DFT results

Task: estimate the DFT (PBEsol) result for substitutional Au on the Cu site in Ca4Cu (space group Pm-3m) (1 in 8).
Answer: substitution energy E_sub -1.55 eV

Q: What does DFT (r2SCAN) give for substitutional Lu on the La site (8-fold site) in La3Pd2Sn4 (space group C2/m) (1 in 12)?
A: The substitution energy E_sub is 0.95 eV.

Q: What does DFT (r2SCAN) give for substitutional Re on the Ti site in AlB2-type titanium diboride (space group P6/mmm) (1 in 8)?
A: The substitution energy E_sub is 3.30 eV.

Q: What does DFT (LDA) give for substitutional Bi on the Hg site in zincblende mercury telluride (1 in 16) (remark: doubtful: it includes the strain energy of another functional's geometry)?
A: The substitution energy E_sub is 1.09 eV.

Task: estimate the DFT (PBEsol) result for substitutional Cl on the Se site in AgAlGeSe4 (space group I-4) (1 in 20).
Answer: substitution energy E_sub -0.02 eV

Task: estimate the DFT (r2SCAN) result for substitutional Sb on the Te site (next to 3 Hg and 1 Zn) in Hg2Zn2S3Te (space group Pm) (1 in 4).
Answer: substitution energy E_sub 0.87 eV

Q: What does PET-OMat-S (machine-learned potential) give for substitutional Ba on the La site in LaSc5Al4 (space group P4/mmm) (1 in 4)?
A: The substitution energy E_sub is 1.04 eV.

Q: What does DFT (r2SCAN) give for substitutional Sn on the In site (site 2 of 2) in In2Ga5P7 (space group Cm) (1 in 4)?
A: The substitution energy E_sub is 1.65 eV.

Q: What does DFT (LDA) give for substitutional In on the B site in dinickel boride (space group I4/mcm) (1 in 8) (remark: doubtful: it includes the strain energy of another functional's geometry)?
A: The substitution energy E_sub is 4.12 eV.

Q: What does optB88-vdW give for substitutional Al on the Ga site in MgPt5Ga (space group P4/mmm) (1 in 4) (remark: doubtful: it includes the strain energy of another functional's geometry)?
A: The substitution energy E_sub is -0.92 eV.

Task: estimate the DFT (r2SCAN) result for substitutional Pb on the In site in Ag6InAl (space group R-3) (1 in 4) (remark: doubtful).
Answer: substitution energy E_sub 0.58 eV

Task: estimate the r²SCAN+SOC result for Pb substituting for In (site 1 of 2) in Ca2In3 (space group Fdd2) (1 in 18) (remark: doubtful: it includes the strain energy of another functional's geometry).
Answer: substitution energy E_sub -0.02 eV

Q: What does hybrid DFT (HSE06) give for substitutional Ru on the Co site in a sheet of cobalt dioxide (1 in 12) (remark: doubtful: it includes the strain energy of another functional's geometry)?
A: The substitution energy E_sub is -0.01 eV.

Task: estimate the OFR2 result for Pd substituting for Li in Li2Sn2Se3 (space group P-1) (1 in 10) (remark: doubtful: it includes the strain energy of another functional's geometry).
Answer: substitution energy E_sub 2.27 eV

Q: What does DFT (PBEsol) give for substitutional Co on the Ge site in alpha-PbO2-type germanium dioxide (1 in 8) (remark: doubtful)?
A: The substitution energy E_sub is 2.74 eV.

Q: What does DFT (r2SCAN) give for Pb substituting for Ga in In2Ga2PAs3 (space group P-4m2) (1 in 8) (remark: doubtful)?
A: The substitution energy E_sub is 1.57 eV.

Task: estimate the SevenNet-l3i5 (machine-learned potential) result for substitutional Pb on the Ag site (next to 3 Te) in Rb2Ag2SeTe (space group P-6m2) (1 in 8).
Answer: substitution energy E_sub 0.32 eV

Task: estimate the vdW-DF-C09 result for substitutional Te on the Cu site (site 1 of 2) in enargite-type copper thiophosphate (1 in 12) (remark: doubtful: it includes the strain energy of another functional's geometry).
Answer: substitution energy E_sub 2.77 eV

Task: estimate the optPBE-vdW result for substitutional Cs on the Ba site in cubic perovskite BaNbO3 (space group Pm-3m) (1 in 8) (remark: doubtful: it includes the strain energy of another functional's geometry).
Answer: substitution energy E_sub 1.94 eV

Q: What does DFT (r2SCAN) give for Zn substituting for Cu in Pt2CuS4 (space group P2/m) (1 in 4)?
A: The substitution energy E_sub is -0.24 eV.

Task: estimate the hybrid DFT (HSE06) result for Zn substituting for Cu in Ti2Pt2NiCuAl2 (space group P-4m2) (1 in 4).
Answer: substitution energy E_sub 0.19 eV

Q: What does PET-OMat-S (machine-learned potential) give for substitutional Ga on the Zn site in copper zinc silicon sulfide (space group Pmn2_1) (1 in 4)?
A: The substitution energy E_sub is 1.08 eV.

Task: estimate the optB88-vdW result for Co substituting for Cu in Ca2Pt3Cu (space group R-3m) (1 in 4) (remark: doubtful: it includes the strain energy of another functional's geometry).
Answer: substitution energy E_sub 0.47 eV

Q: What does SevenNet-0 (machine-learned potential) give for substitutional Pb on the Fe site (next to 8 Fe) in Fe11Si5 (space group Pm-3m) (1 in 22)?
A: The substitution energy E_sub is 4.05 eV.